Simulation summary

- gaseous W(CO)(PH3)⁻, doublet, anion of: carbonyl(phosphine)tungsten: ωB97X-D3(BJ) r(W-C) 1.874 Å, r(W-P) 2.297 Å, angle C-W-P 75 deg